First-principles data

- Zn₂SiS₄ (space group No. 121), T = 600 K: r²SCAN lattice thermal conductivity 5.9 W/(m K), isotopically pure lattice thermal conductivity 6.0 W/(m K), lattice thermal conductivity in 100 nm grains 3.2 W/(m K), lattice thermal diffusivity 3.1 mm²/s, isochoric heat capacity 1.92 MJ/(m³ K), heat capacity weighted anharmonic linewidth percent of frequency 3.5
- CuGa₃P₂Se₂ (space group No. 115), T = 300 K: r²SCAN lattice thermal conductivity (a) 13 W/(m K), lattice thermal conductivity (b) 13 W/(m K), lattice thermal conductivity (c) 6.8 W/(m K)